[r2SCAN meta-GGA] Ba4RhP (C2/m, no. 12), +0.8% equibiaxial strain in (001): longest distance from P to its first shell of neighbours = 3.158 Å, strain normal to the (001) plane = -0.575 %
[r2SCAN meta-GGA] In3PAs2 (Imm2, no. 44): longest distance from P to its first shell of neighbours = 2.577 Å
[HSE06+D3] C9H7P3 (P-1, no. 2): longest distance from P to its first shell of neighbours = 1.820 Å
[r2SCAN meta-GGA] MoAsP (Pca2_1, no. 29): longest distance from P to its first shell of neighbours = 2.510 Å
[r2SCAN+D3(BJ)] C16H24B2P2 (P-1, no. 2): longest distance from P to its first shell of neighbours = 1.899 Å
[HSE06 hybrid DFT] ZnSnAsP (I212121), +2.4% uniaxial strain along [100]: longest distance from P to its first shell of neighbours = 2.539 Å, mean transverse strain = -0.776 %
[HSE06 hybrid DFT] BaAu2P4 (Fddd, no. 70): longest distance from P to its first shell of neighbours = 2.361 Å
[r2SCAN+D3(BJ)] B4NP2As (Pmm2, no. 25): longest distance from P to its first shell of neighbours = 2.012 Å
[r2SCAN meta-GGA] ordered InP0.2As0.8 (Imm2, no. 44), +2.25% equibiaxial strain in (100): longest distance from P to its first shell of neighbours = 2.604 Å, strain normal to the (100) plane = -1.385 %
[HSE06 hybrid DFT] InGa5P2As4 (Pm), -1.2% biaxial strain in the (001) plane: longest distance from P to its first shell of neighbours = 2.539 Å, strain normal to the (001) plane = 0.562 %
[r2SCAN meta-GGA] ordered In0.75Ga0.25P (Amm2, no. 38), +0.75% equibiaxial strain in (001): longest distance from P to its first shell of neighbours = 2.580 Å, strain normal to the (001) plane = -0.776 %
[r2SCAN meta-GGA] Ga5N2P2As (Imm2), +2% uniaxial strain along [010]: longest distance from P to its first shell of neighbours = 2.325 Å, mean transverse strain = -0.544 %